{"formula": "diamond cubic Si", "sg": "Fd-3m", "case": "vacancy of Si next to interstitial O, net spin 1 μB at charge +1 and 0 μB at charge 0", "xc": "DFT-HSE06", "remark": "a lower electronic state was found; such values missed their lab check", "Franck–Condon shift dFC in charge state 0, from the geometry of charge state +1 [eV]": 0.35}
{"formula": "gaseous AlH(NMe2)2⁻", "case": "doublet, anion of: bis(dimethylamido)hydridoaluminium", "xc": "ωB97X-D3(BJ)", "remark": "the ion is at best metastable", "distance between the central Al atom and a coordinating H atom [Å]": 1.642, "distance between the central Al atom and a coordinating N atom [Å]": 1.854, "narrowest H–Al–N angle [deg]": 106, "widest H–Al–N angle [deg]": 116, "angle subtended at Al by two N atoms [deg]": 106}
{"formula": "the aqueous cleavage of the Si-N bond of Si(OH)2-NH in the ring Si(OH)2NH(SiH2NH) (a cluster model of silicon nitride) by HF with H3O⁺", "case": "3 further explicit waters, etchant at 1 mol/L, its parts already together, associative path", "xc": "B3LYP-D4/C-PCM", "remark": "this method missed its lab check; ωB97M-V's Si-N barriers are far below those from measured etch rates", "Gibbs energy change at 25 °C on going from the structure at the foot of the ωB97M-V barrier to the one at its top [kJ mol⁻¹]": 4.8}
{"formula": "isolated system of one neutral hydrogen atom and one neutral vanadium atom", "case": "lowest electronic state found, relative to the separate atoms", "xc": "scalar-relativistic Hartree-Fock", "remark": "not checked against measurements", "pair potential V(r) at r = 0.05 Å [eV]": 4682.6, "pair potential V(r) at r = 0.07 Å [eV]": 2982.6, "pair potential V(r) at r = 0.1 Å [eV]": 1777.2, "pair potential V(r) at r = 0.125 Å [eV]": 1259.7, "pair potential V(r) at r = 0.15 Å [eV]": 941.3, "pair potential V(r) at r = 0.2 Å [eV]": 580.3}
{"formula": "gas-phase reaction PdCp2 + H2O → PdCp(OH) + CpH", "xc": "ωB97M(2)//PBE0-D3(BJ)", "remark": "not checked against measurements; a ground state's spin is unsure", "ΔrH(298 K) [kJ mol⁻¹]": 140.3}
{"formula": "Si–O scission (cluster: Si(CH3)3-OH, model for: low-k OSG, etchant: HF, solvent: water)", "case": "3 further explicit waters, etchant at 1 mol/L, direct path with no adduct", "xc": "ωB97M-V/SMD//B3LYP-D4", "remark": "this method missed its lab check", "electronic energy ΔE of the prereaction complex referenced to the free reactants [kJ mol⁻¹]": -28.3, "electronic energy of the transition state relative to the separated reactants (Si-F forms and Si-O breaks) [kJ/mol]": 56.6, "electronic energy of the post-reactive complex measured from the reactants at infinite separation [kJ mol⁻¹]": -50.0}
{"formula": "zinc-blende AlAs", "sg": "F-43m", "case": "Sb on As's site", "xc": "r2SCAN with HSE06 band edges", "only stable charge state q [e]": 0.00}
{"formula": "Al at the Σ9 (221)[1-10] symmetric tilt grain boundary in fcc Ir", "case": "one solute atom per 0.89 nm²", "xc": "RPBE", "remark": "the same calculation in r2SCAN missed its lab check", "segregation energy at the most stable site, relative to a substitutional site in bulk Ir (negative = favorable segregation) [eV]": -0.13}
{"formula": "(101)-oriented alpha-cristobalite SiO2 with a silanol number of 4.9 OH/nm2 (all single silanols)", "case": "reaction O-H* + GeCl4 → O-GeCl3* + HCl (first ligand exchange), 1.63 nm² cell", "xc": "r2SCAN+rVV10", "slab HOMO energy vs. vacuum before reaction [eV]": -8.31, "E_LUMO − E_vac of the slab before reaction [eV]": -1.60, "surface-normal dipole of the simulation cell at the TS minus that of the surface before reaction (positive outwards) [e Å]": -0.21}
{"formula": "β-Si3N4(0001) surface with OH and NH densities of 6.0 and 6.0 nm⁻², respectively", "case": "dicarbonyl(methylcyclopentadienyl)(nitrosyl)molybdenum adsorbed, 1.50 nm² cell", "xc": "r2SCAN+rVV10", "remark": "the slab has a lower form", "μ_cell(after adsorption) − μ_cell(before adsorption), positive for the positive end outward [e Å]": 0.48, "zero-point correction to the adsorption energy, ΔE_ZPE [eV]": 0.02, "entropy of adsorption in the harmonic approximation at 250 °C and 1 bar [J/(mol K)]": -189}
{"formula": "Mo((CH3)3CN)(N(CH3)2)2 adsorbed on Si-terminated hexagonal MoSi2(10-11)", "xc": "optB88-vdW//rev-vdW-DF2", "remark": "the same calculation in rev-vdW-DF2 missed its lab check", "reaction energy to form it from solid molybdenum and gaseous CH4, NH3 and H2 [eV]": 4.75}
{"formula": "rhombohedral BaTiO3", "case": "C replacing Ba", "xc": "r2SCAN with HSE06 band edges", "remark": "the host's gap is unsure", "(0/2+) defect level above the top of the valence band [eV]": 3.32, "(0/2+) defect level below the bottom of the conduction band [eV]": 0.64}
{"formula": "Ga2O3 in the amorphous phase", "case": "O atom (bonded to 3 Ga; 2.72 Å from the defect) at an O vacancy holding two H (charge +2; as one H on metal and a hydroxyl; the missing O was bonded to 3 Ga; nearest metals Ga at 1.8 Å, Ga at 1.9 Å, Ga at 2.4 Å, Ga at 3.1 Å and Ga at 3.5 Å)", "xc": "DFT-r2SCAN", "remark": "not checked against measurements; a learned potential made the glass; without the cell's charged background, about 0.2 eV higher per unit of positive charge; with the core hole its sign may differ", "initial-state O 1s core-level binding energy shift relative to the O average in the defect-free film [eV]": 0.30, "initial-state O 1s core-level shift (CLS) from the same atom's binding energy in the pristine structure [eV]": 0.08}
{"formula": "isolated system of one neutral vanadium atom and one neutral palladium atom", "case": "lowest electronic state found, positive if the Pd end is positive", "xc": "scalar-relativistic r2SCAN", "dipole moment at a separation of 2 Å [D]": -1.63}
{"formula": "one N atom replacing one O atom in amorphous In-Ga-Zn oxide (In:Ga:Zn atomic ratio 4:2:3)", "case": "mean over sites, Fermi level at the conduction band minimum, against ½N2 and ½O2", "xc": "HSE06 (relaxed in HSE06)", "remark": "a learned potential made the glass; not checked against measurements, and a related check on crystals missed", "defect formation energy, q = +1 [eV]": 5.50, "defect formation energy, q = 0 [eV]": 4.69, "defect formation energy, q = -1 [eV]": 3.95}
{"formula": "Hf-substituted wurtzite Al0.67Sc0.33N (cation-site fraction 6.25%) with compensating cation vacancies (cation-site fraction 2.08%)", "case": "stress-free, one quasi-random Al28Sc16Hf3N48 cell", "xc": "DFT-HSE06", "static k value perpendicular to the c-axis at fixed strain": 9.56, "static dielectric constant parallel to c at constant strain, ε∥^S": 14.08}